When Ca<sub>2</sub>Au<sub>3</sub>ZnAl<sub>4</sub> (space group P-4m2, tetragonal) is calculated with r2SCAN, the modulus of rigidity is 26.5 GPa, the Young modulus is 72.1 GPa, the Poisson ratio is 0.36, the crystallographic density D<sub>x</sub> is 7.06 g/cc, the bulk modulus under hydrostatic loading is 83.9 GPa and the universal anisotropic index is 0.25.
When Mg<sub>8</sub>Ni (space group I4/mmm, tetragonal) is calculated with r2SCAN, the modulus of rigidity is 19.9 GPa, the Young modulus is 51.7 GPa, the Poisson ratio is 0.30, the crystallographic density D<sub>x</sub> is 2.31 g/cc, the bulk modulus under hydrostatic loading is 42.0 GPa and the universal anisotropic index is 15.
We ran r2SCAN on BaAgF4 (space group Cmcm) and found that its modulus of rigidity is 12.3 GPa, its Young modulus is 33.4 GPa, its Poisson ratio is 0.35, its crystallographic density D<sub>x</sub> is 5.26 g/cc, its bulk modulus under hydrostatic loading is 29.7 GPa and its universal anisotropic index is 3.9.
When Ba<sub>2</sub>Bi<sub>2</sub>O<sub>2</sub>Se<sub>3</sub> (space group C2/m, monoclinic) is calculated with r2SCAN+rVV10, the modulus of rigidity is 24.8 GPa, the Young modulus is 62.6 GPa, the Poisson ratio is 0.26, the crystallographic density D<sub>x</sub> is 6.74 g/cc, the bulk modulus under hydrostatic loading is 42.1 GPa and the universal anisotropic index is 0.46.
We ran r2SCAN+rVV10 on KMnBi (space group P4/nmm, tetragonal) and found that its modulus of rigidity is 15.3 GPa, its Young modulus is 38.2 GPa, its Poisson ratio is 0.25, its crystallographic density D<sub>x</sub> is 5.48 g/cc, its bulk modulus under hydrostatic loading is 25.1 GPa and its universal anisotropic index is 0.75.
We ran r2SCAN on LaRhSi (space group P2<sub>1</sub>3, cubic) and found that its modulus of rigidity is 19.2 GPa, its Young modulus is 54.3 GPa, its Poisson ratio is 0.41, its crystallographic density D<sub>x</sub> is 6.86 g/cc, its bulk modulus under hydrostatic loading is 106 GPa and its universal anisotropic index is 0.84.
When NiCr2Te6 (space group P-31m) is calculated with r2SCAN+rVV10, the modulus of rigidity is 10.8 GPa, the Young modulus is 29.5 GPa, the Poisson ratio is 0.37, the crystallographic density D<sub>x</sub> is 6.73 g/cc, the bulk modulus under hydrostatic loading is 34.4 GPa and the universal anisotropic index is 2.3.
We ran r2SCAN on Y<sub>2</sub>Zn (space group I4/mmm, tetragonal) and found that its modulus of rigidity is 35.3 GPa, its Young modulus is 86.7 GPa, its Poisson ratio is 0.23, its crystallographic density D<sub>x</sub> is 5.11 g/cc, its bulk modulus under hydrostatic loading is 52.9 GPa and its universal anisotropic index is 0.32.